Computed values

formula	symmetry	case	functional	remark	surface energy [J/m2]
Mg₂Ag₃In(101̄0) slab	P3̄m1	film thickness 8.1 Å	vdW-DF-cx	doubtful: it includes the strain energy of another functional's geometry	1.13
NbMo(110) slab	Pm3̄m	film thickness 13.6 Å	r2SCAN meta-GGA	-	2.75
Cd2Zn3S2Se3	Imm2	(100) surface, 8.0 Å film	DFT (PBEsol)	-	0.38
ordered In₀.₆Ga₀.₄Te(100) slab	I4/mmm	film thickness 8.6 Å	PET-OMat-S (machine-learned potential)	-	0.16
Ru2CoNiAl4	I4/mmm	(100) surface, 6.2 Å film	HSE06 hybrid DFT	doubtful: it includes the strain energy of another functional's geometry	2.30
Pb₃SnSe₄(110) slab	P4/mmm	film thickness 15.1 Å	HISS	doubtful: it includes the strain energy of another functional's geometry	0.20
TiRh₅Ga₄(110) slab	P4/mmm	film thickness 8.3 Å	PET-OMAD-S (machine-learned potential)	-	1.48
Ni₄CuSn(100) slab	C2/m	film thickness 11.5 Å	DFT (PBEsol)	-	2.33
TaIr2	I41/amd	(001) surface, 12.0 Å film	HSE03	doubtful: it includes the strain energy of another functional's geometry	3.39
LaPtPdGa₂(100) slab	P4/nmm	film thickness 6.5 Å	r2SCAN+SOC	doubtful: it includes the strain energy of another functional's geometry	1.22
LaIrSbO(101) slab	P4/nmm	film thickness 7.6 Å	HSE06 hybrid DFT	doubtful: it includes the strain energy of another functional's geometry	0.95
Nb₄NiInC₂(112̄0) slab	P6̄m2	film thickness 7.8 Å	BLYP	doubtful: it includes the strain energy of another functional's geometry	1.85